DFT results

DD-PBE0 on HSE06 geometries gives a hafnium–oxygen divacancy (VHf–VO) in monoclinic hafnium oxide (space group P2_1/c) (charge -1, spin 1/2, on the O site with 3 Hf at a mean 2.08 Å, about C1 symmetry, nucleus: Hf with 7 O at 2.04 to 2.26 Å, 4.6 Å from the atom with the most spin) (remark: this charge is never the stable one; the isotropic part lacks core polarization) a ¹⁷⁷Hf isotropic hyperfine parameter a_iso of 2.53 MHz and an axial part (A∥ − A_iso)/2 of the ¹⁷⁷Hf hyperfine tensor of 0.74 MHz. DD-PBE0 on HSE06 geometries gives N substituting for O next to a vacancy on the O sublattice (NO–VO) in zircon-type hafnium silicate (charge 0, spin 1/2, about Cs symmetry, nucleus: Hf with 6 O at 2.05 to 2.26 Å and 1 N at 2.11 Å, 3.05 Å from the atom with the most spin) (remark: this charge is never the stable one; the isotropic part lacks core polarization) a ¹⁷⁷Hf isotropic hyperfine parameter a_iso of -16.2 MHz and an axial part (A∥ − A_iso)/2 of the ¹⁷⁷Hf hyperfine tensor of 1.44 MHz.